Simulation summary

An In atom (neighbours O at 2.06, 2.11, 2.19, 2.26, 2.29 and 2.49 Å; nearest metal Ga at 2.86 Å; 5.68 Å from the defect) at an O vacancy holding one H (charge 0; as H on metal; the missing O was bonded to 2 In and 1 Zn; nearest metals Zn at 1.8 Å, In at 2.2 Å, In at 2.3 Å, Zn at 2.9 Å and Ga at 3.5 Å) in a-In–Ga–Zn–O with cation ratio In:Ga:Zn = 2:1:2 was studied in HSE06 on r2SCAN geometries (remark: not checked against measurements; a learned potential made the glass; it may ionize in a larger cell; this method's Ga and In couplings were 30 to 70% too small in two measured radicals; the isotropic part lacks core polarization; this form is never the stable one in HSE06), where its A_iso(¹¹⁵In) equals 179 MHz, its principal value of A(¹¹⁵In) with the smallest magnitude equals 173 MHz, its ¹¹⁵In A-tensor principal value (middle by absolute value) equals 173 MHz and its largest-magnitude principal value of the ¹¹⁵In hyperfine tensor equals 190 MHz.
An In atom (neighbours O at 2.05, 2.06, 2.10, 2.27 and 2.30 Å; nearest metal Ga at 2.90 Å; 3.81 Å from the defect) at an O vacancy (charge +1; the missing O was bonded to 1 In and 2 Ga; nearest metals Ga at 1.6 Å, In at 2.1 Å, Ga at 2.8 Å, In at 3.4 Å and Ga at 3.5 Å) in amorphous indium gallium oxide with an atomic In:Ga ratio of 1:1 was studied in LAK on r2SCAN geometries (remark: not checked against measurements; a learned potential made the glass; the isotropic part lacks core polarization), where its A_iso(¹¹⁵In) equals 83.0 MHz, its principal value of A(¹¹⁵In) with the smallest magnitude equals 81.0 MHz, its ¹¹⁵In A-tensor principal value (middle by absolute value) equals 82.0 MHz and its largest-magnitude principal value of the ¹¹⁵In hyperfine tensor equals 87.0 MHz.